amorphous oxide of In and Zn in the atomic ratio 2:1, O atom (bonded to 4 In; 3.44 Å from the defect) at an O vacancy holding one H (charge -1; as H on metal; the missing O was bonded to 3 In; nearest metals In at 1.9 Å, In at 2.0 Å, In at 2.7 Å, Zn at 3.0 Å and Zn at 3.1 Å) by LAK on r2SCAN geometries (remark: such values missed their lab check; a learned potential made the glass; it may ionize in a larger cell; metals trap two of the electrons, and in HSE06 such forms are almost never as stable as charge +1) → ¹⁷O QCC (C_Q) -1.56 MHz
reaction Sc(cyclo[CCHCHCHCH])* → Sc* + cyclo[CCHCHCHCH]* on Sc/Si-terminated ScSi(010) (axes c < a < b) by rev-vdW-DF2 (remark: the saddle has no imaginary mode on a rigid slab; DFT didn't follow the whole path) → Sc-C bond length in the transition state (breaking bond) 3.93 Å, net QTAIM charge on the adsorbate in the transition state -0.87 e, zero-point energy correction to the forward activation energy 0.00 eV
cleavage of CHC* into C2* and H* on Al/Cu-terminated η2-CuAl(001) (setting with b shortest and a longest) by r2SCAN+rVV10//rev-vdW-DF2 (remark: not checked against measurements) → reaction energy relative to isolated adsorbed species, without coadsorbate interactions 0.19 eV
wurtzite AlN with Sr on 12.5% of the cation sites and Si on 12.5% of the cation sites, stress-free, one quasi-random Al36Sr6Si6N48 cell, uniform polarization reversal through the layered hexagonal structure by LDA (remark: not checked against measurements) → polarization switching barrier 296.8 meV per formula unit, energy offset of the reversed-polarization state from the starting state, without dopant migration -12.0 meV per formula unit, spontaneous polarization P_s (half the switched charge along c) 129.4 μC/cm2
initially bare hexagonal La2O3(0001), after adsorbing 3.3 HCl per nm², removal of one surface atom as H2O(g), 1.20 nm² cell by r2SCAN+rVV10 (remark: not checked against measurements; a rebuilt layer, which a real surface needn't reach; an upper bound) → lowest removal energy found among the sites, with any ligands supplied by the surface 1.41 eV
clean diamond(100)-(2×1) surface with symmetric dimers, Al atom (in CH2AlCl; bonded to C and Cl, and to C of the surface) of reacted AlMe2Cl (split into CH2AlCl (on C), CH3 (on C) and H (on C)), coverage 0.99 × 10¹⁴ cm⁻² by r2SCAN on r2SCAN+rVV10 geometries (remark: other products may be lower) → Bader atomic charge q(Al) in the electronic ground state 2.24 e, Bader charge on Al in the core-hole state, including the charge of the hole 2.18 e, core-hole-induced increase in the adsorbate's Bader electron count (overestimates CT) 0.57
amorphous oxide of Ga and Zn in the atomic ratio 5:1, O atom (bonded to 2 Ga and 1 Zn; to 3 Ga and 1 Zn without the defect; 2.33 Å from the defect) at an O vacancy with one H 3.9 Å away (charge -1; as H on metal; the missing O was bonded to 2 Ga and 2 Zn; the metals nearest to the vacant site are Ga at 1.4 Å, Ga at 1.7 Å, Ga at 2.1 Å, Ga at 3.0 Å and Ga at 3.6 Å) by HSE06 on r2SCAN geometries (remark: such values missed their lab check; a learned potential made the glass; metals trap two of the electrons) → ¹⁷O QCC (C_Q) 5.37 MHz
gas-phase abstraction Si(CH3)3(N(CH3)2) + NH2 → Si(CH2)(CH3)2(N(CH3)2) + NH3 by ωB97M-V//ωB97X-D3(BJ) → Eckart tunnelling correction κ for the highest-energy TS at 100 °C 8.7, Eckart tunnelling correction κ for the highest-energy TS at 200 °C 3.7, Eckart tunnelling correction κ for the highest-energy TS at 300 °C 2.4, Eckart tunnelling correction κ for the highest-energy TS at 400 °C 1.9
amorphous In-Ga-Zn oxide (In:Ga:Zn = 2:3:1), O atom (of those within 4 Å) whose 1s level changes most at interstitial H (charge -1) by LAK on r2SCAN geometries (remark: such values missed their lab check; a learned potential made the glass; some sites aren't minima in HSE06; some sites include a lasting rearrangement of the glass; most sites probably have a lower form) → mean absolute nuclear quadrupole coupling constant C_Q of oxygen-17 across the 11 sites bonded to 1 indium and 2 gallium neighbours 4.78 MHz, ¹⁷O NQCC magnitude abs(C_Q), averaged over the 3 sites where it is bonded to 1 In, 1 Ga and 1 Zn 4.92 MHz
Ge(GeH₃)₃-GeH₃ as a germanium cluster model, Ge-Ge bond oxidized by H₂O₂(aq) with NH₃(aq), 3 extra waters included explicitly, relative to the preassociated etchant at 1 M, single-step oxidation path by r2SCAN-D4/SMD//B3LYP-D4 (remark: this method missed its lab check; the change with temperature is unreliable; ωB97M-V's barriers for Ge and SiGe are far above those from measured etch rates) → log10 of the reaction rate per bond in 1/s from the Eyring equation at 80 °C with the preassociated etchant complex at 1 M -2.3
GaAs (space group F4̄3m), ordered alloy with antimony at a site fraction x = 1/8 on the arsenic sublattice, electrically neutral F4̄3m cell of Ga₈As₇Sb, tensile test along [111], fully relaxed apart from the imposed strain by r2SCAN → transverse strain perpendicular to the loading direction and to [11̄0] at 1% tensile strain -0.2 %, transverse strain perpendicular to the loading direction and to [11̄0] at 2.5% tensile strain -0.4 %, transverse strain perpendicular to the loading direction and to [11̄0] at 5% tensile strain -0.7 %, transverse strain perpendicular to the loading direction and to [11̄0] at 7.5% tensile strain -1.0 %, transverse strain perpendicular to the loading direction and to [11̄0] at 10% tensile strain -1.2 %, transverse strain perpendicular to the loading direction and to [11̄0] at 12.5% tensile strain -1.3 %
InGaZnO₄ (amorphous, quench rate = 270 K/ps), hydroxyl's O at interstitial H (charge +1) by r2SCAN with a full core hole (remark: such values missed their lab check; a learned potential made the glass; some sites include a lasting rearrangement of the glass) → 6-site average of the K-shell photoabsorption threshold E_th of O in a coordination environment of 1 In, 1 Ga and 1 Zn (0.25 Mb crossing, 1 eV smearing, calibrated to the experimental ZnO peak position) 533.79 eV, O K-edge absorption onset averaged over the 6 sites bonded to 1 In and 2 Zn (0.25 Mb threshold, 1 eV broadening, calibrated to the measured ZnO peak) 533.42 eV, E_centroid (O K-edge XAS, 528–548 eV, 1 eV broadening, calibrated to expt. ZnO peak, avg. of 36 sites) 539.41 eV, O K-edge absorption centroid (528–548 eV, 1 eV broadening, calibrated to the measured ZnO peak, minimum over 36 sites) 538.82 eV, O K-edge XANES centroid energy (max. of 36 sites, range 528–548 eV, broadening 1 eV, calibrated to the expt. ZnO peak) 539.99 eV, 1-standard-deviation spread in the center of gravity of the O K-edge absorption spectrum over 36 sites 0.28 eV
amorphous Si3N4 with 4.3 NH2 and 4.3 NH per nm², etch step (*N)3SiF + HF(g) + HF(g) → (*N)2SiF2 + *NH + HF(g) (HF breaking the Si-N back bond, with a second HF as the proton's relay), at the Si that starts bonded to F at 1.60, N at 1.73, N at 1.76 and N at 1.78 Å, whose 1.78 Å bond breaks, 1.16 nm² cell by r2SCAN+rVV10 (remark: its edge-sharing tetrahedra may be unusually reactive; one patch of a glass that a learned potential made; one site of one small amorphous model; the surface is metastable, as it has a lower form) → highest occupied energy level of the slab relative to vacuum after the reaction step and removal of any gaseous product -5.01 eV, bottom of the slab's unoccupied states relative to vacuum at the end of the step, with any evolved gas removed -1.09 eV, change in outward dipole moment per cell after the reaction step and removal of any gaseous product, relative to the surface before the step -0.06 e Å
cubic IrAl (space group Pm3̄m), vacancy-mediated Ti diffusion, Al-site substitutional–vacancy pair, vacancy also on the Al site by r2SCAN → Bader charge on Ti at the saddle point 1.54 e, Ti magnetic moment at the saddle point 0 Bohr magnetons, transition-state relaxation volume 3.5 Å^3, d_min(Ti-Ir) at the TS 2.31 Å
Ge diffusion along the coincidence-site-lattice interface between Ru(0001) and Ti-terminated TiN(111), surface cell ratio 16:13, misorientation 13.9°, ε1 = 0.3% and ε2 = 0.3% in TiN by r2SCAN (remark: this method missed its lab check; an idealized interface) → energy of substitutional Ge relative to the lowest-energy Ge configuration there 0.00 eV, energy of substitutional Ge paired with an Ru-site vacancy, relative to the lowest-energy Ge state there 1.35 eV
germanium (100) surface (2×1) whose dimers each carry one hydrogen atom and one OH group, with all the groups on the same side of the row, C atom (in C11H24HfN3; bonded to 3 H and N; one of 6 alike) of reacted HfCp(NMe2)3 (turned into C11H24HfN3 (with H from the slab, on O)), coverage 0.78 × 10¹⁴ cm⁻² by PBEsol ΔSCF on r2SCAN+rVV10 geometries (remark: its lab check passed, but had no case like this; other products may be lower) → BE(C 1s) relative to E_vac of the surface prior to adsorption (single-line experimental calibration) 290.03 eV
HfO₂(1̄11) (monoclinic phase, bare surface), etch step Cl2(g) → Cl (on 1 Hf and 1 O) + Cl (on 1 Hf), with the surface's Hf-O parted (Cl2 breaking its Cl-Cl bond), periodic surface cell, 1.31 nm² in area by RPBE//r2SCAN+rVV10 (remark: not checked against measurements) → energy of adsorption before the reaction step (negative if bound) 0.01 eV, reaction energy from the separated reactants to the product 0.26 eV
the reaction SiI2N(C(CH3)(NCH(CH3)2))(CH(CH3)2)* → iPr-amd* + SiI2* on Co/Si-terminated CoSi2(110), iPr-amd: N,N'-diisopropylacetamidinate by RPBE//rev-vdW-DF2 (remark: further bonds break past the saddle) → E_TS − E_IS, with the adsorbed reactant as initial state 0.93 eV
Si(110) with adsorbed H covering the rest of the surface, band of the Ge-H stretch of GeH bonded to Ge and two Si (one mode per cell) at the reacting site after the step BH3(g) → BH2* + H* (at two bonded surface atoms (bare Ge and bare Ge)), computational cell 1.3 nm² in area by rev-vdW-DF2 (remark: the product may have lower forms) → average bond length for the stretching mode 1.555 Å
trigonal Nb₂N (space group P3̄1m), Sb-on-N substitution (SbN), lowest-energy inequivalent site, rich limits bounded by the elemental phases or spontaneous vacancy formation, competing compounds not considered by PBEsol on r2SCAN geometries (remark: not checked against measurements) → solution energy of Sb under Nb-rich conditions, relative to bulk Sb 5.79 eV, solution energy of Sb under N-rich conditions, relative to bulk Sb 9.01 eV
TiO₂ in the rutile structure with Bi on 1 of the Ti sites and F on 1 of the O sites in 16 formula units, lowest-energy configuration found, zero stress, Fmm2, ideal rutile axes a ≤ b by r2SCAN+rVV10 (remark: not checked against measurements; the rutile cell can't hold a distortion that may lower it; functionals disagree on whether it's polar; the cell is polar, so this may be a frozen ferroelectric's response; undoped rutile TiO2 comes out much too soft; includes local shifts around the defects) → ionic contribution to the polarization based on formal charges 10.0 μC/cm2
cubic ScN (space group Fm3̄m), under [100] uniaxial tensile stress by RPBE → true tensile stress at 1% strain 2.88 GPa, true tensile stress at 2.5% strain 6.58 GPa
reaction Al(CH₃)₂Cl* → Al(CH₃)Cl* + CH₃* on Al/Co-terminated CoAl(110) precovered with 6.6 Cl per nm², slab area 0.91 × 10⁻¹⁴ cm² per cell by RPBE//rev-vdW-DF2 (remark: an adsorbed state may be short-lived; may include the slab's own magnetism; the program warned about an electronic state; the layer rearranges into a higher form than its reference, and a lower one may exist; the reactant is unbound in this method, so this means little) → E_TS − E_IS, with the adsorbed reactant as initial state 0.40 eV
gaseous AlMe2(hmds), name: (bis(trimethylsilyl)amido)dimethylaluminium by ωB97M-V//ωB97X-D3(BJ) (remark: the ion is at best metastable) → root-mean-square radius of the excess electron's orbital at the optimized anion geometry 2.4 Å